| Compound | Space group | System | Method | Remark | Result |
|---|---|---|---|---|---|
| α-quartz SiO$_2$ | P3$_1$21, trigonal | (0001)-plane biaxial strain: -3%, cell clamped out of plane | PET-OMat-S (machine-learned potential) | - | E$_{strained}$ − E$_{unstrained}$ 7.763 meV atom⁻¹; mean in-plane stress σ$_∥$ (positive = tensile) -3.176 GPa |
| B-Ta$_2$O$_5$ | - | under biaxial strain of +2.25% in the (010) plane | DFT-r2SCAN | doubtful | E$_{strained}$ − E$_{unstrained}$ 10.10 meV atom⁻¹ |
| ZrS$_2$ | - | two-dimensional structure, ε$_{biax}$ = +1% in plane | DFT (LDA) | - | E$_{strained}$ − E$_{unstrained}$ 2.255 meV atom⁻¹; mean in-plane stress (σ$_{xx}$ + σ$_{yy}$)/2 (negative in compression) 0.944 N/m |
| cubic SnMg$_2$ | - | [001], [110] shear strain component = +4.5% | optB88-vdW | doubtful: differences from other cells or methods may come from unequal k-meshes, smearings or other settings | E$_{strained}$ − E$_{unstrained}$ 5.872 meV atom⁻¹ |
| orthorhombic TiBaO$_3$ | - | under biaxial strain of +2% in the (001) plane | DFT (LDA) | - | E$_{strained}$ − E$_{unstrained}$ 11.05 meV atom⁻¹; mean in-plane stress σ$_∥$ (positive = tensile) 7.046 GPa |
| HfSSe | P2/m | +2.25% biaxial strain in the (100) plane, other dimensions held | PBE+D3(BJ) | - | E$_{strained}$ − E$_{unstrained}$ 9.695 meV atom⁻¹; mean in-plane stress σ$_∥$ (positive = tensile) 3.240 GPa |
| SnPb$_3$Te$_4$ | P4/mmm, tetragonal | under biaxial strain of -2.4% in the (001) plane | PET-OMAD-S (machine-learned potential) | - | E$_{strained}$ − E$_{unstrained}$ 15.93 meV atom⁻¹; mean in-plane stress σ$_∥$ (positive = tensile) -3.426 GPa |
| Ti$_4$NbZr$_3$Si$_8$ | Pmm2, orthorhombic | under biaxial strain of +2.4% in the (010) plane | PET-MAD-S 1.6 (machine-learned potential) | - | E$_{strained}$ − E$_{unstrained}$ 9.096 meV atom⁻¹; mean in-plane stress σ$_∥$ (positive = tensile) 3.171 GPa |
| SnHf$_2$GeO$_8$ | Immm, orthorhombic | under biaxial strain of +0.5% in the (100) plane | DFT-r2SCAN | - | E$_{strained}$ − E$_{unstrained}$ 0.685 meV atom⁻¹; mean in-plane stress σ$_∥$ (positive = tensile) 1.878 GPa |
| AlGa$_2$P$_3$ | C222, orthorhombic | (010)-plane biaxial strain: +3%, cell clamped out of plane | GFN1-xTB (tight binding) | - | E$_{strained}$ − E$_{unstrained}$ 17.96 meV atom⁻¹; mean in-plane stress σ$_∥$ (positive = tensile) 4.063 GPa |
| Al$_2$CuAg | P4mm, tetragonal | +3% uniaxial strain parallel to [100] | PET-OMat-S (machine-learned potential) | - | E$_{strained}$ − E$_{unstrained}$ 3.750 meV atom⁻¹; uniaxial stress (tension positive) 2.433 GPa |
| MoWS$_2$Se$_2$ | P3m1, trigonal | (0001)-plane biaxial strain: +1.5%, cell clamped out of plane | r2SCAN+rVV10 | doubtful: it includes the strain energy of another functional's geometry | E$_{strained}$ − E$_{unstrained}$ -1.580 meV atom⁻¹ |
| CuKH$_3$ | I4/mcm, tetragonal | +2.4% uniaxial deformation along [110], cell otherwise fixed | DFT-PBEsol | doubtful: the cells may differ in a second way, such as a distortion that only some of them made, so their differences needn't come from the stated change | E$_{strained}$ − E$_{unstrained}$ 0.070 meV atom⁻¹; uniaxial stress (tension positive) 0.652 GPa |
| ZnCd$_4$Se$_4$Te | R3m, rhombohedral | -1% uniaxial strain parallel to [0001] | Stillinger-Weber (force field) | - | E$_{strained}$ − E$_{unstrained}$ 0.660 meV atom⁻¹; uniaxial stress (tension positive) -0.766 GPa |
| In2GaAl3N6 | Cm | +1.5% biaxial strain in the (001) plane | DFT-PBE | - | E$_{strained}$ − E$_{unstrained}$ 5.034 meV atom⁻¹; mean in-plane stress σ$_∥$ (positive = tensile) 4.295 GPa |
| Sn$_2$Fe$_3$Mn$_3$ | P$\bar{6}$m2, hexagonal | under biaxial strain of +3% in the (0001) plane | MACE-MPA-0 (machine-learned potential) | - | E$_{strained}$ − E$_{unstrained}$ 13.89 meV atom⁻¹; mean in-plane stress σ$_∥$ (positive = tensile) 4.675 GPa |